DFT results

compound  system  method  remark  result
(101) face of alpha-cristobalite SiO2 carrying 4.9 hydroxyls per square nanometre as single silanols  surface O atom (bonded to H and Si, and to Hf of the adsorbate; level with the adsorbate-free surface's top heavy atom) beside the adsorbed product of the step O-Hf(NEtMe)3* + iPrOH → O-Hf(NEtMe)2(OiPr)* + HNEtMe (earlier: Hf(NEtMe)4 binds at O-H and loses NEtMe as HNEtMe), adsorbed at a surface density of 0.61 × 10¹⁴ per cm²  r2SCAN+rVV10  the product may have lower forms  oxygen–hydrogen bond length 0.97 Å; oxygen–silicon bond length 1.65 Å; substrate–adsorbate bond distance d(O–Hf) 2.54 Å
hydroxylated α-Al2O3(0001) surface with 15.3 bridging OH groups per nm²  surface O atom (bonded to H and 2 Al, and to Al of the adsorbate; donating 2 H bonds to O; 0.1 Å above the adsorbate-free surface's top heavy atom) beside intact adsorbed AlF3, adsorbed at a surface density of 0.73 × 10¹⁴ per cm²  r2SCAN+rVV10  -  oxygen–hydrogen bond length 0.99 Å; d_min(O–Al) 1.91 Å; longest O–Al bond length 2.15 Å; substrate–adsorbate bond distance d(O–Al) 1.82 Å; shortest H···acceptor distance for H-bonds donated to O 1.98 Å